Crystal, Symmetry, Case, Theory, Remark, Result
baddeleyite (zirconium(IV) oxide), -, "scandium–nitrogen defect pair (Sc(Zr)–N(O)), in its lowest form at each charge", HSE06, the pair may not be bound; not checked against measurements, "formation energy change ΔE_form at the VBM for defect charge -2 and a -1.5% hydrostatic change in cell volume 76 meV; formation energy change ΔE_form at the VBM for defect charge -2 and a +1.5% hydrostatic change in cell volume -38 meV; formation energy at -2% (001) biaxial strain relative to the unstrained crystal, charge state -2, Fermi level at the valence band maximum 309 meV; formation energy at +2% (001) biaxial strain relative to the unstrained crystal, charge state -2, Fermi level at the valence band maximum -182 meV; formation energy relative to the unstrained crystal at -1% strain under [100] uniaxial stress, charge -2, Fermi energy at the valence band edge 95 meV; formation energy relative to the unstrained crystal at +1% strain under [100] uniaxial stress, charge -2, Fermi energy at the valence band edge -89 meV"
HfO2, Pca21, "C on O's site next to N on O's site, in its lowest form at each charge", HSE06, not checked against measurements, "formation energy change ΔE_form at the VBM for defect charge +1 and a -1.5% hydrostatic change in cell volume 104 meV; formation energy change ΔE_form at the VBM for defect charge +1 and a +1.5% hydrostatic change in cell volume -116 meV; formation energy at -2% (001) biaxial strain relative to the unstrained crystal, charge state +1, Fermi level at the valence band maximum 601 meV; formation energy at +2% (001) biaxial strain relative to the unstrained crystal, charge state +1, Fermi level at the valence band maximum -612 meV; formation energy relative to the unstrained crystal at -1% strain under [100] uniaxial stress, charge +1, Fermi energy at the valence band edge 135 meV; formation energy relative to the unstrained crystal at +1% strain under [100] uniaxial stress, charge +1, Fermi energy at the valence band edge -141 meV"
wurtzite GaN, P63mc, "As on N's site next to Li on Ga's site, in its lowest form at each charge", HSE06, not checked against measurements, "formation energy change ΔE_form at the VBM for defect charge -1 and a -1.5% hydrostatic change in cell volume 257 meV; formation energy change ΔE_form at the VBM for defect charge -1 and a +1.5% hydrostatic change in cell volume -260 meV; formation energy at -2% (001) biaxial strain relative to the unstrained crystal, charge state -1, Fermi level at the valence band maximum 654 meV; formation energy at +2% (001) biaxial strain relative to the unstrained crystal, charge state -1, Fermi level at the valence band maximum -836 meV; formation energy at -1% strain under [100] uniaxial stress relative to the unstrained crystal, charge state -1, energetically most favourable orientation, Fermi level at the valence band maximum 75 meV; formation energy at +1% strain under [100] uniaxial stress relative to the unstrained crystal, charge state -1, energetically most favourable orientation, Fermi level at the valence band maximum -155 meV"